{"compound": "perovskite SrZrO3 with 2 Ta for Zr and 1 Sr vacancy in 8 formula units", "system": "lowest arrangement found, stress-free, space group P1, pseudocubic axes a ≤ b ≤ c, single domain at 0 K and fixed strain", "method": "DFT (PBEsol)", "remark": "not checked against measurements; the cell is polar, so this may be a frozen ferroelectric's response", "b-axis relative permittivity between −1 and +1 MV/cm": 47.0, "change in b-axis polarization from 0 to 1 MV/cm, for the stiffer sign of the field [μC cm⁻²]": 4.05, "volumetric capacitive energy density at 1 MV cm⁻¹ along b, for the field sign giving the smaller induced polarization [J/cm³]": 2.00, "field-induced polarization at 1 MV/cm along b in the softer sense [μC cm⁻²]": 4.09, "b-axis energy storage density (ESD) at 1 MV/cm in the softer sense [J/cm³]": 2.04}
{"compound": "perovskite SrZrO3 with 1 La for Sr and 1 N for O in 8 formula units", "system": "lowest arrangement found, stress-free, space group Pm, pseudocubic axes a ≤ b ≤ c, single domain at 0 K and fixed strain", "method": "DFT-LDA", "remark": "not checked against measurements; the cell is polar, so this may be a frozen ferroelectric's response", "large-signal permittivity along c over ±1 MV/cm": 38.4, "induced polarization ΔP_c (E ∥ c, 1 MV/cm) [μC cm⁻²]": 3.31, "energy storage density at 1 MV/cm along c [J/cm³]": 1.65}
{"compound": "anatase TiO2/SnO2 (001) superlattice", "system": "2/1 superlattice, fully relaxed, space group I41/amd, ideal anatase axes with a ≤ b, single domain, 0 K, clamped strain", "method": "DFT (PBEsol)", "remark": "the same calculation in r2SCAN+rVV10 missed its lab check", "cross-plane relative permittivity ε_r between applied fields of ±1 MV/cm": 16.7, "induced polarization P_ind (1 MV/cm, E ⊥ layers) [μC cm⁻²]": 1.39, "energy storage density (ESD) for a cross-plane field of 1 MV/cm [J/cm³]": 0.70}
{"compound": "perovskite SrZrO3 with 1 Sc and 1 Nb both substituting for Zr per 8 formula units", "system": "most stable ordering found, relaxed to zero stress, space group P-1, pc axes ordered a ≤ b ≤ c, single domain at 0 K, clamped lattice", "method": "DFT (PBEsol)", "remark": "not checked against measurements", "large-signal permittivity along c over ±1 MV/cm": 44.3, "induced polarization ΔP_c (E ∥ c, 1 MV/cm) [μC cm⁻²]": 3.83, "energy storage density at 1 MV/cm along c [J/cm³]": 1.87}
{"compound": "rocksalt CaO with 2 Ca replaced by Be in a supercell of 16 formula units", "system": "single SQS cell clamped at its stress-free shape and volume, P-1 space group, pseudocubic setting with a ≤ b ≤ c, one domain, T = 0 K", "method": "r²SCAN+rVV10 with PBEsol's Born charges and ε∞", "remark": "not checked against measurements", "large-signal permittivity along c over ±1 MV/cm": 12.6, "induced polarization ΔP_c (E ∥ c, 1 MV/cm) [μC cm⁻²]": 1.03, "energy storage density at 1 MV/cm along c [J/cm³]": 0.51}
{"compound": "(111)-oriented rock-salt MgO/CaO superlattice", "system": "alternating 3 and 1 cation layers, zero-stress cell, space group R-3m, pseudocubic axes a ≤ b ≤ c, single domain, 0 K, constant strain", "method": "DFT-LDA", "remark": "not checked against measurements; r2SCAN+rVV10 misses the rise in permittivity seen in real (Be,Mg)O films", "cross-plane relative permittivity ε_r between applied fields of ±1 MV/cm": 11.4, "induced polarization P_ind (1 MV/cm, E ⊥ layers) [μC cm⁻²]": 0.92, "energy storage density (ESD) for a cross-plane field of 1 MV/cm [J/cm³]": 0.46}
{"compound": "BaTiO3 crystallized in a perovskite lattice", "system": "(001) film clamped to the lattice of LaNiO3, space group P4mm, pseudocubic axes a ≤ b, single domain at 0 K and fixed strain", "method": "DFT-LDA", "remark": "the same calculation in r2SCAN+rVV10 missed its lab check; the cell is polar, so this may be a frozen ferroelectric's response", "relative permittivity normal to the film between −1 and +1 MV/cm": 17.2, "induced polarization along the film normal at E = 1 MV/cm [μC cm⁻²]": 1.43, "out-of-plane energy storage density at 1 MV/cm [J/cm³]": 0.72}
{"compound": "rocksalt MgO with 4 Mg replaced by Be in a supercell of 16 formula units", "system": "one quasi-random cell, (001) film clamped to the lattice of NbN, space group P1, pseudocubic axes a ≤ b, single domain at 0 K and fixed strain", "method": "r²SCAN+rVV10 with PBEsol's Born charges and ε∞", "remark": "not checked against measurements; the rock-salt cell is far from its ideal form; the film keeps a shear from its dopants' order; r2SCAN+rVV10 misses the rise in permittivity seen in real (Be,Mg)O films", "relative permittivity normal to the film between −1 and +1 MV/cm": 7.90, "out-of-plane induced polarization at 1 MV/cm (stiffer sense) [μC cm⁻²]": 0.61, "energy density ∫E dP on charging to 1 MV/cm in the stiffer of the two out-of-plane directions [J/cm³]": 0.30}
{"compound": "rock-salt CaO with 4 Sr for Ca in 16 formula units", "system": "one quasi-random cell, stress-free, space group Fmm2, pseudocubic axes a ≤ b ≤ c, single domain at 0 K and fixed strain", "method": "r²SCAN+rVV10 with PBEsol's Born charges and ε∞", "remark": "not checked against measurements", "large-signal permittivity along c over ±1 MV/cm": 16.6, "induced polarization ΔP_c (E ∥ c, 1 MV/cm) [μC cm⁻²]": 1.38, "energy storage density at 1 MV/cm along c [J/cm³]": 0.69}
{"compound": "perovskite SrZrO3 with 2 Ga for Zr and 1 O vacancy in 8 formula units", "system": "lowest arrangement found, stress-free, space group Amm2, pseudocubic axes a ≤ b ≤ c, single domain at 0 K and fixed strain", "method": "DFT (PBEsol)", "remark": "not checked against measurements; the cell is polar, so this may be a frozen ferroelectric's response; its symmetry isn't settled", "large-signal permittivity along c over ±1 MV/cm": 37.2, "induced polarization ΔP_c (E ∥ c, 1 MV/cm) [μC cm⁻²]": 3.21, "energy storage density at 1 MV/cm along c [J/cm³]": 1.61}
{"compound": "perovskite BaTiO3 with 1 Na for Ba and 1 F for O in 8 formula units", "system": "lowest arrangement found, stress-free, space group P1, pseudocubic axes a ≤ b ≤ c, single domain at 0 K and fixed strain", "method": "r²SCAN+rVV10 with PBEsol's Born charges and ε∞", "remark": "this method missed its lab check; functionals give different space groups; the cell is polar, so this may be a frozen ferroelectric's response", "effective k value along a over ±1 MV/cm": 210, "ΔP_a at E = 1 MV/cm (stiffer polarity) [μC cm⁻²]": 16.64, "W_st (1 MV/cm, E ∥ a, stiffer sense) [J/cm³]": 4.84}
{"compound": "Na/Nb co-doped BaTiO3 perovskite (2 Na replacing Ba and 2 Nb replacing Ti per 8 f.u.)", "system": "a single quasirandom cell relaxed at zero stress, Cm, a ≤ b ≤ c in the pseudocubic frame, one domain at 0 K, clamped strain", "method": "DFT-LDA", "remark": "the same calculation in r2SCAN+rVV10 missed its lab check; seems to include a switch that may be irreversible; the cell is polar, so this may be a frozen ferroelectric's response", "b-axis relative permittivity between −1 and +1 MV/cm": 198, "change in b-axis polarization from 0 to 1 MV/cm, for the stiffer sign of the field [μC cm⁻²]": 9.29, "volumetric capacitive energy density at 1 MV cm⁻¹ along b, for the field sign giving the smaller induced polarization [J/cm³]": 4.22, "field-induced polarization at 1 MV/cm along b in the softer sense [μC cm⁻²]": 25.52, "b-axis energy storage density (ESD) at 1 MV/cm in the softer sense [J/cm³]": 3.83}